Computed values

With evGW0@PBEsol, we obtain for Ba₂Hf₂ZrO₈ (C2/m, no. 12) a calculated band-gap energy of 6.09 eV.

Calculations on Cs₄BiAsO₅ (Cm, no. 8) with v2-sregTM (remark: doubtful) yield a directionally averaged hole effective mass (harmonic mean) of 3.814 m0.

With SG4, we obtain for Pd₉AuSn₂ (P3̄m1, no. 164) a density of electronic states g(E) within roughly 0.4 eV on either side of the Fermi level of 0.524 states/eV per atom.

Calculations on YLuMg₂P₂O₂ (P2/m, no. 10) with DFT (PBEsol) yield a directionally averaged hole effective mass (harmonic mean) of 0.594 m0 and a median optical excitation energy of 4.960 eV.

Calculations on Ba₂CoLiN (P4/mmm, no. 123) with r2SCAN+rVV10 yield an atomic volume of 23.9 Å³ per atom.

Calculations on AcLaTl2Te3Se (P1) with r2SCAN meta-GGA yield a me* of 0.78 m0.

Calculations on TaPt₂Pd (Pmmn, no. 59) (+0.8% biaxial strain in the (001) plane) with DFT (PBEsol) yield a density of electronic states g(E) within roughly 0.2 eV on either side of the Fermi level of 0.444 states/eV per atom, a strain energy of 2.796 meV atom⁻¹ and an average in-plane normal stress (+ tensile, − compressive) of 3.650 GPa.

With DFT (PBEsol), we obtain for La₃O (P6₃22, no. 182) (on the lattice of Y3O) an avg. NN distance rNN of 2.448 angstrom and a ⟨dNN⟩ (La site, 2-fold coordination) of 2.448 angstrom.

With r2SCAN meta-GGA, we obtain for Hf₂ZrVN₄ (Pmmm, no. 47) (at 9 GPa) a net spin moment of 0.27 μ_B/atom.

With WC, we obtain for hcp Cd (P63/mmc) (at 4.5 GPa) (remark: doubtful) a Fermi velocity averaged over the Fermi surface of 12.54 10⁵ m/s.

With DFT-LDA, we obtain for IrNiCoCu (P3m1, no. 156) a net spin moment of 0.61 μ_B/atom.

With AM05, we obtain for InAl₂As₂Sb (Cm, no. 8) a directionally averaged hole effective mass (harmonic mean) of 0.140 m0.

Calculations on Mo₂NbVSe₈ (Pmm2, no. 25) with r2SCAN+D3(BJ) yield a density of electronic states g(E) within roughly 0.4 eV on either side of the Fermi level of 0.400 states/eV per atom, a spin polarization ratio near the Fermi energy of -20.81 % and a maximum local spin moment of 0.904 Bohr magnetons.

With r2SCAN+D3(BJ), we obtain for Ag8CuSn3 (P3m1) (at 1 GPa) (remark: doubtful) a density of electronic states g(E) within roughly 0.4 eV on either side of the Fermi level of 0.339 states/eV per atom.

With DFT (PBEsol), we obtain for Ti₄Mn₃Fe (I4/mmm, no. 139) (-1.6% uniaxial strain along [001]) an atomic volume of 12.5 Å³ per atom.

With SCAN, we obtain for ordered Mg₀.₅Zn₀.₅S (P4̄m2, no. 115) (+1.5% biaxial strain in the (001) plane) an atomic volume of 21.1 Å³ per atom.